Calculated properties

rev-vdW-DF2 + harmonic transition-state theory predicts that out-diffusion of nitrogen at the (10-11) face of ruthenium (1.5 N atoms/nm², from its most stable site up to 2.15 Å deep to that on the surface) (remark: this method missed its lab check) has a log10 of the rate constant in s⁻¹ (200 °C) of 11.3, a log10 of the rate constant in s⁻¹ (300 °C) of 11.7 and a log10 of the rate constant in s⁻¹ (400 °C) of 11.9.
r2SCAN+rVV10 gives the band of the symmetric N-H stretch of weakly hydrogen-bonded NH2 bonded to Si (one mode per cell) at the reacting site after the step N-H* + SiMe3(NMe2) → N-SiMe3* + HNMe2 on amorphous Si3N4 with 4.3 NH2/nm² and 4.3 NH/nm² (1.2 nm² cell) (remark: such values missed their lab check in r2SCAN+rVV10; one small patch, and a learned potential made the glass; the product may have lower forms) a harmonic wavenumber of 3422 cm-1 and a harmonic wavenumber with D in place of H of 2478 cm-1.
HSE06 predicts that Sb on Cd's site in Mg3CdTe4 (space group P-43m) (an ordered alloy) (remark: a charge may not be stable) has a highest stable charge of 2 e.
r2SCAN+rVV10//rev-vdW-DF2 predicts that the reaction 5 Ti(C6H6)2(g) + 3 SiH3CH3(g) → Ti5Si3(s) + 10 C6H6(g) + 3/2 C2H4(g) + 6 H2(g) (remark: this method missed its lab check, putting depositions too far uphill) has an electronic reaction energy of -2.92 eV, a reaction free energy with each gas at 1 bar (200 °C) of -8.81 eV, a reaction free energy with each gas at 1 bar (300 °C) of -9.96 eV and a reaction free energy with each gas at 1 bar (400 °C) of -11.11 eV.
r2SCAN+rVV10//rev-vdW-DF2 predicts that Hf(CH3O)(ads) → Hf(ads) + CH3O(ads) on HfSi(210) (b < c < a), Si termination (remark: the same calculation in rev-vdW-DF2 missed its lab check; the saddle has no imaginary mode on a rigid slab) has an activation barrier from the adsorbed reactant of 1.58 eV.
PBEsol on HSE06 geometries gives Mn replacing Al in alpha-alumina (charge -1, spin 5/2, about C3 symmetry, nucleus: O with 3 Al at 1.81 to 1.93 Å and 1 Mn at 2.21 Å, 2.21 Å from the atom with the most spin, mean of 3 alike) an isotropic ¹⁷O hyperfine coupling a of -9.46 MHz, an axial ¹⁷O hyperfine coupling b (A∥ = a + 2b) of -1.81 MHz, a quadrupole coupling eQVzz/h of ¹⁷O of 2.43 MHz and a net spin on the atom (in its Voronoi cell) of 0.063 electrons.
harmonic transition-state theory on r2SCAN+rVV10//rev-vdW-DF2 gives the reaction Ir(EtCp)(cod)* + O* → Ir(cyclo[CH2CH2CHCHCH2CHCHCH])(EtCp)* + OH* on Ir(100) (cod: 1,5-cyclooctadiene) (remark: the same calculation in rev-vdW-DF2 missed its lab check on barriers) a log10 of the forward rate constant in s⁻¹ (200 °C, per site at unit coverages) of 3.6, a log10 of the forward rate constant in s⁻¹ (300 °C, per site at unit coverages) of 5.2 and a log10 of the forward rate constant in s⁻¹ (400 °C, per site at unit coverages) of 6.4.
ωB97M-V//ωB97X-D3(BJ) predicts that the vapor-phase protonolysis Rh(C5H4Et)(CO)2 + CH3CH2OH → Rh(CH3CH2O)(CO)2 + C5H5Et (EtCpH: 1-ethylcyclopentadiene) (remark: this method missed its lab check on transition metals' reaction enthalpies) has a reaction enthalpy at 298 K of 151.7 kJ/mol, a Gibbs energy of reaction at 100 °C and 1 bar of 146.9 kJ/mol, a Gibbs energy of reaction at 200 °C and 1 bar of 145.5 kJ/mol, a Gibbs energy of reaction at 300 °C and 1 bar of 144.2 kJ/mol and a Gibbs energy of reaction at 400 °C and 1 bar of 142.8 kJ/mol.
rev-vdW-DF2 predicts that *MoO2I2 → *MoOI2 + *O on Mo(110) predosed with silicon to 10.7 atoms nm⁻² (1.12 nm² cell) (remark: this method missed its lab check on clean surfaces' barriers; the surface itself rearranges; the layer rearranges into a higher form than its reference, and a lower one may exist; DFT didn't follow the whole path; a reactant or product has no intact minimum) has an energy of the transition state relative to the gas-phase reactant of -3.32 eV and an energy of the transition state less that on the clean surface, both relative to the gas of 2.54 eV.
RPBE//rev-vdW-DF2 gives Ru(dmbd)(CO)3 adsorbed on Al-terminated RuAl(100) precovered with 6.2 CH3 per nm² (1.61 nm² cell, dmbd: 2,3-dimethylbutadiene) (remark: the same calculation in rev-vdW-DF2 missed its lab check on clean surfaces; it binds differently on the clean surface) a change in adsorption energy from the clean surface (positive if weaker) of 0.28 eV.
one-shot HSE06 on r2SCAN+rVV10 orbitals and geometries gives a free-standing (100) slab of nonpolar orthorhombic (Pbcn) ZrO2 with 6 cation layers (indexed on a 5.0 × 5.6 × 5.2 Å cell, with 1 × (O replaced by 2 F) on each face per 29 Å² cell) (remark: not checked against measurements; the Pbcn crystal isn't quite a minimum; the k-mesh can miss a band edge) an electron affinity (from the bulk band edge, mean of both faces) of 3.44 eV.
RPBE on rescaled PBEsol geometries predicts that the In impurity on the (111) surface of cobalt (space group Fm-3m) (unreconstructed, with the B step (close-packed, with a triangular microfacet), on the vicinal (332) surface with terraces 11.3 Å wide, one In per 7.3 Å of step, with In attached to the step as an adatom) has a magnetic moment of In of 0.1 μB.
PBE0-D3(BJ)//ωB97X-D3(BJ) predicts that the gas-phase dissociation Y(NEtMe)2(OH) → Y(NEtMe)2 + OH (remark: not checked against measurements) has a bond dissociation energy at 0 K of 5.21 eV.
DD-PBE0 on HSE06 geometries gives an interstitial F atom next to Zn replacing In in c-indium oxide (charge -1, spin 1/2, on the In site with 6 O at a mean 2.18 Å, about C1 symmetry, nucleus: In with 6 O at 2.15 to 2.24 Å, 4.51 Å from the atom with the most spin) (remark: the isotropic part lacks core polarization) an isotropic ¹¹⁵In hyperfine coupling a of -21.6 MHz and an axial ¹¹⁵In hyperfine coupling b (A∥ = a + 2b) of 1.52 MHz.
transition-state theory on HSE06-D3(BJ)//r2SCAN+rVV10 predicts that the reaction O-AlMe(OiPr)* + H2O → O-Al(OH)(OiPr)* + CH4 (co-reactant's ligand exchange; following O-H* + AlMe2(OiPr) → O-AlMe(OiPr)* + CH4; the grafted Al is bonded to two O and one OH of the surface) on hydroxylated monoclinic-phase HfO2(001) at 7.6 bridging OH per nm² (1.06 nm² cell) (remark: r2SCAN+rVV10 missed its lab check on barriers; the barrier may be largely the molecule's release from another site) has a log10 of the rate of crossing the barrier in s⁻¹ (from the gas at 1 Torr, per free site, 200 °C) of 0.9, a log10 of the rate of crossing the barrier in s⁻¹ (from the gas at 1 Torr, per free site, 300 °C) of 1.2, a log10 of the rate of crossing the barrier in s⁻¹ (from the gas at 1 Torr, per free site, 400 °C) of 1.4, a log10 of the rate constant of crossing the barrier in s⁻¹ (from the adsorbed state, 100 °C) of -1.1, a log10 of the rate constant of crossing the barrier in s⁻¹ (from the adsorbed state, 200 °C) of 2.0 and a log10 of the rate constant of crossing the barrier in s⁻¹ (from the adsorbed state, 300 °C) of 4.0.
PBEsol predicts that polar Pca2₁ ZrO2 with cation-site V and anion-site N fractions of 6.25% and 3.12% respectively (stress-free, one quasi-random Zr30V2O62N2 cell, single domain, axis 1 the long one and 3 along the polarization as counted from fluorite) (remark: not checked against measurements; functionals disagree widely) has a piezoelectric constant e33 of -1.71 C/m².